Computed values

Task: estimate the DFT-PBEsol result for the (001) face of CdGa2SnO6 in C2/c (5.5 Å thick film).
Answer: electron affinity (EA) 4.85 eV

Task: estimate the DFT-r2SCAN result for a sheet of ScSe2 in P-1 (N = 2 layers).
Answer: electron affinity (EA) 4.63 eV

Task: estimate the DFT-HSE06 result for a neutral Te vacancy in a sheet of WSTe (48-atom cell) (remark: doubtful).
Answer: electron affinity (EA) 4.72 eV

Q: What does DFT-r2SCAN give for the (100) face of GeSi2 in I41/amd (7.8-Å-thick slab passivated with hydrogen)?
A: The electron affinity (EA) is 3.32 eV.